Simulation summary

Compound  Symmetry  Theory  Energy of mixing from Zn2PBr and Zn2PCl in the P3m1 structure [meV/atom]
Zn6P3Br2Cl  P31m  LDA  -0.517